DFT results

film of ScAl3 (100) on Ge3N4 (10-10), fit 2
functional: r2SCAN+rVV10 with HSE06 band edges
remark: this method failed a lab check: a barrier's change between two metals on one substrate
electron barrier: 1.51 eV
hole barrier: 2.32 eV

film of SrPd5 (0001) on InSe (0001) [P-6m2]
functional: r2SCAN+rVV10 with HSE06 band edges
remark: this method failed a lab check: a barrier's change between two metals on one substrate
electron barrier: -0.124 eV
hole barrier: 1.23 eV

VSi2 on InGaAs2(001)
functional: r2SCAN with HSE06 band edges
remark: this method failed a lab check: a barrier's change between two contacts on one III–V crystal; this method failed a lab check: a barrier's change between two nitrides or other such compounds on Si or Ge
electron barrier: -0.0366 eV
hole barrier: 0.555 eV

Mg/Si (110) stack
functional: r2SCAN with HSE06 band edges
remark: this method failed a lab check: a barrier's change between two contacts on one III–V crystal; this method failed a lab check: a barrier's change between two nitrides or other such compounds on Si or Ge
electron barrier: 0.478 eV
hole barrier: 0.641 eV
expt.: Mg on Si: Schottky barrier for electrons 0.4 eV (n-type Si), Schottky barrier for holes 0.56 eV (single crystal, (111) face, p-type, C-V)

Au(001) on Ga2O3(01−12) (corundum structure)
functional: r2SCAN+rVV10 with HSE06 band edges
electron barrier: 1.67 eV
expt.: Au on Ga2O3 (β): Schottky barrier for electrons 1.38 eV (I-V)

film of PaAs2 (001) on monoclinic Al2O3 (100)
functional: r2SCAN+rVV10 with HSE06 band edges
remark: this method failed a lab check: a barrier's change between two metals on one substrate
electron barrier: 3.53 eV
hole barrier: 3.11 eV

film of ThP (100) on Na2PtO2 (010)
functional: r2SCAN+rVV10 with HSE06 band edges
remark: this method failed a lab check: a barrier's change between two metals on one substrate
electron barrier: 1.01 eV
hole barrier: 2.18 eV

monolayer WSSe (S side down) on Sb(01-12)
functional: r2SCAN+rVV10 with HSE06 band edges
remark: this method failed a lab check: a barrier's change between two contacts, against spectra
electron barrier: 0.369 eV
hole barrier: 1.56 eV